{"compound": "LaBiO4", "system": "slab cut parallel to the (001) plane, with a thickness of about 10 Å, orientation given in the ordered crystal's own axes", "method": "HLE16", "E_vac − E_VBM [eV]": 7.45}
{"compound": "ordered MgAl0.5Ga1.5O4", "space_group": "R-3m, No. 166", "method": "DFT (PBEsol)", "direction-averaged hole mass m_h (harmonic mean) [m0]": 1.404, "arithmetic mean of the Voigt and Reuss shear moduli [GPa]": 82.49, "E_VRH [GPa]": 214.7, "highest Γ-point phonon frequency of the simulation cell [1/cm]": 693.9, "formation energy referenced to the Fd-3m phases of MgAl2O4 and MgGa2O4 [meV per atom]": 5.246, "Poisson's ratio (Hill)": 0.301}
{"compound": "NbMo3", "space_group": "Fm-3m, No. 225", "method": "DFT (PBEsol)", "V/N [A^3/atom]": 15.8}
{"compound": "Rh2NiAl4(10-11) slab", "space_group": "R-3m, No. 166", "system": "14.1 Å thin film", "method": "TM", "work function [eV]": 4.20}
{"compound": "Li3Tl2Br5(010) slab", "space_group": "C2/m, No. 12", "system": "6.3 Å thin film", "method": "DFT (PBEsol)", "γ_surf [J/m^2]": 0.22}
{"compound": "Nb4VC5", "space_group": "C2/m, No. 12", "system": "S dopant on a C site (next to 4 Nb and 2 V), 1 of 15 replaced", "method": "DFT (PBEsol)", "density of states within about 0.4 eV of the Fermi energy [states/eV per atom]": 0.416}
{"compound": "La4PtPd3", "space_group": "Pmm2, No. 25", "method": "DFT (r2SCAN)", "formation energy [eV per atom]": -0.96}
{"compound": "rhombohedral V2O3", "system": "Pt dopant on a vanadium site, 1 of 16 replaced", "method": "DFT (r2SCAN)", "a [Å]": 4.984, "unit cell dimension c [Å]": 14.08, "mean dopant-site bond length (CN = 6) [Å]": 2.233, "per-atom volume change ΔV/V_0 [%]": 0.950}
{"compound": "Ti2Ag", "space_group": "I4/mmm", "system": "Fe substituting for Ti, 1 in 18", "method": "hybrid DFT (HSE06)", "energy of substitution [eV]": 0.72}
{"compound": "ordered CuSbSe0.25S0.75Te", "space_group": "Pm, No. 6", "method": "rev-vdW-DF2", "formation energy referenced to the R-3m phases of CuSbSeTe and CuSbSTe [meV per atom]": 0.351}
{"compound": "Pd8Au2Te", "space_group": "C2/m, No. 12", "method": "PET-MAD-S 1.6 (machine-learned potential)", "arithmetic mean of the Voigt and Reuss shear moduli [GPa]": 34.28, "E_VRH [GPa]": 95.53, "Poisson's ratio (Hill)": 0.393, "polycrystalline longitudinal elastic wave velocity v_l [km s⁻¹]": 3.876, "aggregate shear-wave velocity V_S [km s⁻¹]": 1.625, "elastic Debye temperature θ_D [K]": 217.3}
{"compound": "Rb2AgTaS4", "space_group": "P-1, No. 2", "system": "P dopant on a S site, 1 of 16 replaced", "method": "DFT (r2SCAN)", "net magnetic moment of the simulation cell (spin only) [μB]": 1, "maximum site-projected spin moment [μB]": 0.397}
{"compound": "CaPt2GaSi", "space_group": "P4/nmm", "system": "(100) surface, 6.2 Å film", "method": "TM", "density of states within about 0.2 eV of the Fermi energy [states/eV per atom]": 0.441}
{"compound": "A15 Ta3Au", "space_group": "Pm-3n", "system": "Ag substituting for Ta, 1 in 24", "method": "DFT (r2SCAN)", "energy of substitution [eV]": 0.85}
{"compound": "NaYSSe(11-20) slab", "space_group": "R3m, No. 160", "system": "8.0 Å thin film", "method": "hybrid DFT (HSE06)", "average nearest-neighbor distance ⟨d_NN⟩ [Å]": 2.691, "slab thickness between the outermost nuclei [Å]": 6.446, "shortest interatomic contact [Å]": 2.589}
{"compound": "K3OBr", "space_group": "P4/mbm, No. 127", "system": "neutral missing Br atom, simulation box of 30 atoms", "method": "r2SCAN+D4", "net magnetic moment of the simulation cell (spin only) [μB]": 1, "maximum site-projected spin moment [μB]": 0.014}
{"compound": "CdHgOSe(100) slab", "space_group": "Pca21, No. 29", "system": "16.7 Å thin film", "method": "hybrid DFT (HSE06)", "E_vac − E_VBM [eV]": 5.82}
{"compound": "Pb2CdSn3S6", "space_group": "P-1", "system": "Zn substituting for Cd, 1 in 4", "method": "PET-OMAD-S (machine-learned potential)", "energy of substitution [eV]": 0.11}
{"compound": "NiAu5(100) slab", "space_group": "C2/m, No. 12", "system": "4.4 Å thin film", "method": "DFT (r2SCAN)", "remark": "doubtful: the cell's symmetry or starting geometry may have kept it from a lower structure", "average nearest-neighbor distance ⟨d_NN⟩ [Å]": 2.671, "slab thickness between the outermost nuclei [Å]": 2.845, "shortest interatomic contact [Å]": 2.617}
{"compound": "PbNbO3", "space_group": "Pm-3m, No. 221", "method": "DFT (PBEsol)", "density of states within about 0.4 eV of the Fermi energy [states/eV per atom]": 0.389}
{"compound": "BaLa2Zn3(110) slab", "space_group": "P4/mmm, No. 123", "system": "5.3 Å thin film", "method": "DFT (PBEsol)", "work function [eV]": 2.76}
{"compound": "Ge8SiC", "space_group": "Imm2, No. 44", "system": "neutral missing C atom, 50 atoms per supercell, pure elements as reference", "method": "DFT (PBEsol)", "formation energy [eV]": -1.65}
{"compound": "PbGe2F6", "space_group": "C2/m", "system": "(010) surface, 6.9 Å film", "method": "DFT (PBEsol)", "remark": "doubtful: the cells may differ in a second way, such as a distortion that only some of them made, so their differences needn't come from the stated change", "E_vac − E_VBM [eV]": 6.86}
{"compound": "V2Ti2O7(010) slab", "space_group": "P-1, No. 2", "system": "10.0 Å thin film", "method": "hybrid DFT (HSE06)", "E_vac − E_VBM [eV]": 6.90}